Simulation summary

| Compound | Symmetry | Functional | Result |
|---|---|---|---|
| YZrBi | P4/nmm | r2SCAN+rVV10 | Bi 6p orbital occupancy per atom 3.7; occupied Bi 6p band center relative to the Fermi level -3.35 eV |
| Sr2Rh5Sn4 | Fmmm | r2SCAN meta-GGA | 450 nm reflectance 43 %; 550 nm reflectance 49 %; 633 nm reflectance 55 %; 650 nm reflectance 56 % |
| C11H16Cu3N6OS3 | P-1 | r2SCAN+rVV10 | theoretical band gap Eg 0.81 eV |
| Na3Sr2NbSe6 | C2/m | r2SCAN+rVV10 shifted to the HSE06 gap | static refractive index n(0) 2.74; high-frequency relative permittivity 7.51; RI at 589 nm 3.21; static electronic birefringence 0.103; birefringence at 589 nm 0.489; photon energy hν at the 1 per micron onset of direct absorption 1.60 eV |
| RbSb(AsO4)2 | R-3 | r2SCAN shifted to the HSE06 gap | photon energy hν at the 1 per micron onset of direct absorption 4.97 eV; theoretical E_onset − Eg 0.56 eV; photon energy hν at the 10 per micron onset of direct absorption 5.55 eV; direct absorption coefficient at 589 nm 0.00 per μm; ideal PCE at 0.5 μm absorber thickness (direct transitions only) 0.0 % |
| YSbI6 | C2 | r2SCAN+rVV10 shifted to the HSE06 gap | refractive index n for 589 nm light polarised normal to (001) 2.57; b-axis refractive index at 589 nm 2.67; real part of the refractive index for E ∥ a at 589 nm 2.67 |
| BaSr2MgSe4 | Cmcm | r2SCAN+rVV10 | average Bader charge of Ba 1.49 e; average Bader charge of Sr 1.50 e; average Bader charge of Mg 1.64 e; average Bader charge of Se -1.53 e |
| Na3LaCe2Se6 | C2/m | r2SCAN+rVV10 shifted to the HSE06 gap | photon energy hν at the 1 per micron onset of direct absorption 3.12 eV; theoretical E_onset − Eg 0.25 eV; photon energy hν at the 10 per micron onset of direct absorption 4.98 eV; direct absorption coefficient at 589 nm 0.00 per μm; ideal PCE at 0.5 μm absorber thickness (direct transitions only) 2.1 % |
| Yb2NCl3 | P-1 | r2SCAN meta-GGA | average volume of ytterbium atoms by Bader partitioning 15.4 Å³; average volume of nitrogen atoms by Bader partitioning 15.2 Å³; average volume of chlorine atoms by Bader partitioning 30.0 Å³ |
| Cs3InO3 | C2/m | r2SCAN+rVV10 | density of states effective mass for electrons 0.43 m_e; effective density of states at the conduction band edge at 300 K 7.2e+18 cm^-3; energy distance from the lowest conduction band to the next 1.61 eV; hole effective mass mp* 6.2 m_e; mh* (DOS) 7.1 m_e; NV (300 K) 4.7e+20 cm^-3 |
| FrMgAlF6 | Imma | r2SCAN shifted to the HSE06 gap+SOC | photon energy hν at the 1 per micron onset of direct absorption 9.02 eV; theoretical E_onset − Eg 0.05 eV; photon energy hν at the 10 per micron onset of direct absorption 9.90 eV; direct absorption coefficient at 589 nm 0.00 per μm; ideal PCE at 0.5 μm absorber thickness (direct transitions only) 0.0 % |
| TiNi9Si2 | P4/mmm | r2SCAN meta-GGA | bulk modulus 231 GPa |